Calculated properties

| compound | symmetry | case | method | average volume per atom [A^3/atom] |
|---|---|---|---|---|
| Ca3In2Bi4 | Pnnm | - | GGA-PBEsol | 31.6 |
| Mo$_{3}$TiSe$_{8}$ | Pmm2, no. 25 | - | LDA | 19.6 |
| Hg$_{2}$SSe | P3m1, no. 156 | - | MACE-MPA-0 (machine-learned potential) | 29.1 |
| MgScAlO$_{4}$ | R3m, no. 160 | +1% isotropic strain within the (0001) plane | GGA-PBEsol | 11.0 |